Simulation summary

- ordered Ba0.5Ca0.5O (space group Pnma): DFT-r2SCAN low-frequency dielectric constant 17.2
- MgAs2 (space group I4122), at 600 K: DFT-r2SCAN phonon frequency below which 50% of the heat is carried 43 1/cm, phonon frequency below which 90% of the heat is carried 123 1/cm
- samarium palladium phosphide (SmPdP) (space group P6_3/mmc): DFT-r2SCAN nearest-neighbour bond length d(Pd–P) 2.42 Å, nearest-neighbour bond length d(Sm–Pd) 3.10 Å
- RuSeS (space group Pmn2_1): DFT-r2SCAN (remark: signs depend on the cell's orientation) piezoelectric modulus e15 0.05 C m⁻², piezoelectric modulus e24 0.07 C m⁻², piezoelectric modulus e31 -0.07 C m⁻², piezoelectric modulus e32 0.02 C m⁻², piezoelectric modulus e33 -0.20 C m⁻²